First-principles data

transition state of the gas-phase reaction Ru(C2H5)Cp(CO)2 + Si(OH)2(OSiH3)2 → Ru(OSi(OH)(OSiH3)2)Cp(CO)2 + C2H6, singlet path, step 1 of 2; second reactant: a molecular model of a geminal silanol; surface modeled: silica
functional: ωB97X-D3(BJ)
magnitude of the imaginary frequency: 818 cm-1
Ru-H distance (additional bond between the two reactants): 1.95 Å
Ru-H Mayer bond order (additional bond between the two reactants): 0.17
total Hirshfeld charge on the first reactant's atoms: 0.52 e

saddle point for cleavage of the Sn-O bond of the Sn(OH)3-OSn(OH)3 model cluster of SnO2 by H2O, in aqueous solution, 3 further explicit waters, in pure water, hydrolysis; at this point: Sn-O breaks
functional: B3LYP-D4/C-PCM
magnitude of the imaginary frequency: 76 cm-1

transition state of the gas-phase protolysis Pt(CH3)(cod)F + HF → Pt(cod)F2 + CH4, singlet path; cod: 1,5-cyclooctadiene
functional: ωB97X-D3(BJ)
magnitude of the imaginary frequency: 990 cm-1
total Hirshfeld charge on the first reactant's atoms: 0.32 e

first transition state for Ti–O bond cleavage in Ti(OH)2F-OTi(OH)3 (TiO2 cluster model) by H3PO4 in water, 3 further explicit waters, etchant at 1 mol/L, a path on which the metal first binds the new group; at this point: Ti-O forms
functional: B3LYP-D4/C-PCM
magnitude of the imaginary frequency: 71 cm-1

the transition state of the gas-phase reaction MoH2Cp2 + SiH(OSiH3)3 → MoH(Si(OSiH3)3)Cp2 + H2, singlet path; second reactant: a molecular model of a hydride; surface modeled: silica
functional: ωB97X-D3(BJ)
magnitude of the imaginary frequency: 457 cm-1
Mo-H distance (additional bond between the two reactants): 2.74 Å
Mo-H Mayer bond order (additional bond between the two reactants): 0.14
H-Si distance (additional bond between the two reactants): 1.86 Å
H-Si Mayer bond order (additional bond between the two reactants): 0.28
total Hirshfeld charge on the first reactant's atoms: 0.20 e

second transition state in the aqueous cleavage of the Mo-O bond of MoO2(OH)-OMoO2OH (a cluster model of MoO3) by acetic acid, 3 further explicit waters, etchant at 1 mol/L, a path on which the metal first binds the new group; at this point: Mo-O forms
functional: B3LYP-D4/C-PCM
magnitude of the imaginary frequency: 67 cm-1
Mo-O distance (forming bond): 2.788 Å
angle between the forming bond and the bond to the leaving group: 84 degrees

activated complex of the insertion Ta(CH3)3Cl2(g) + GeH2(g) → Ta(GeH2CH3)(CH3)2Cl2(g), singlet path
functional: ωB97X-D3(BJ)
magnitude of the imaginary frequency: 147 cm-1
Ta-H distance (additional bond between the two reactants): 2.24 Å
Ta-H Mayer bond order (additional bond between the two reactants): 0.20
total Hirshfeld charge on the first reactant's atoms: -0.07 e

transition state of the gas-phase ligand exchange Co(acac)2 + BCl3 → Co(acac)Cl + BCl2OC(CH3)(CHC(CH3)(O)), quartet path, step 2 of 2; acac: acetylacetonate
functional: ωB97X-D3(BJ)
magnitude of the imaginary frequency: 45 cm-1
total Hirshfeld charge on the first reactant's atoms: 0.27 e
net spin population on the first reactant's atoms: 2.91

TS for the homogeneous vapor-phase exchange of ligands that converts YCl3 and SiH2Cl2 into YHCl2 and SiHCl3, singlet path, step 1 of 2
functional: ωB97X-D3(BJ)
magnitude of the imaginary frequency: 111 cm-1
Y-Cl distance (additional bond between the two reactants): 2.71 Å
Y-Cl Mayer bond order (additional bond between the two reactants): 0.41
Y-Si distance (additional bond between the two reactants): 3.01 Å
Y-Si Mayer bond order (additional bond between the two reactants): 0.15
total Hirshfeld charge on the first reactant's atoms: -0.03 e

the transition state of the gas-phase silylation SnCl4 + Si2Cl6 → Sn(SiCl3)Cl3 + SiCl4, singlet path
functional: ωB97X-D3(BJ)
magnitude of the imaginary frequency: 172 cm-1
Sn-Si distance (additional bond between the two reactants): 2.93 Å
Sn-Si Mayer bond order (additional bond between the two reactants): 0.25
Sn-Cl distance (additional bond between the two reactants): 3.08 Å
Sn-Cl Mayer bond order (additional bond between the two reactants): 0.15
total Hirshfeld charge on the first reactant's atoms: -0.07 e

the transition state of the gas-phase addition Ta((CH3)3CN)(N(CH3)2)3 + SiH2Cl2 → Ta(SiH2ClNC(CH3)3)(N(CH3)2)3Cl, singlet path, step 1 of 2
functional: ωB97X-D3(BJ)
magnitude of the imaginary frequency: 54 cm-1
total Hirshfeld charge on the first reactant's atoms: 0.06 e

TS for the homogeneous vapor-phase exchange of ligands that converts ZrH2F2 and SiH4 into ZrH3F and SiH3F, singlet path
functional: ωB97X-D3(BJ)
magnitude of the imaginary frequency: 231 cm-1
Zr-Si distance (additional bond between the two reactants): 2.77 Å
Zr-Si Mayer bond order (additional bond between the two reactants): 0.31
Zr-H distance (additional bond between the two reactants): 2.39 Å
Zr-H Mayer bond order (additional bond between the two reactants): 0.14
total Hirshfeld charge on the first reactant's atoms: -0.06 e

transition state of the gas-phase ligand exchange Pt(CH3)2(cod) + Al(CH3)2Cl → Pt(CH3)(cod)Cl + Al(CH3)3, singlet path; cod: 1,5-cyclooctadiene
functional: ωB97X-D3(BJ)
magnitude of the imaginary frequency: 84 cm-1
total Hirshfeld charge on the first reactant's atoms: 0.28 e

TS for the homogeneous vapor-phase exchange of ligands that converts TaH3I2 and SiH4 into TaH4I and SiH3I, singlet path
functional: ωB97X-D3(BJ)
magnitude of the imaginary frequency: 243 cm-1
Ta-Si distance (additional bond between the two reactants): 2.65 Å
Ta-Si Mayer bond order (additional bond between the two reactants): 0.44
Ta-H distance (additional bond between the two reactants): 2.06 Å
Ta-H Mayer bond order (additional bond between the two reactants): 0.22
total Hirshfeld charge on the first reactant's atoms: -0.14 e

the first transition state in the aqueous cleavage of the Ga-O bond of Ga(OH)F(H2O)-OGa(OH)2(H2O) (a cluster model of Ga2O3) by HF2⁻, 3 further explicit waters, etchant at 1 mol/L, a path on which the metal first binds the new group; at this point: Ga-F forms
functional: B3LYP-D4/C-PCM
magnitude of the imaginary frequency: 62 cm-1
angle between the forming bond and the bond to the leaving group: 79 degrees

the transition state of the gas-phase abstraction Cu(iPr-amd) + NH2 → Cu(CH3CH(CH3)NC(CH2)NCH(CH3)CH3) + NH3, doublet path; iPr-amd: N,N'-diisopropylacetamidinate
functional: ωB97X-D3(BJ)
magnitude of the imaginary frequency: 1492 cm-1
Cu-N distance (additional bond between the two reactants): 1.98 Å
Cu-N Mayer bond order (additional bond between the two reactants): 0.61
total Hirshfeld charge on the first reactant's atoms: 0.19 e
net spin population on the first reactant's atoms: 1.00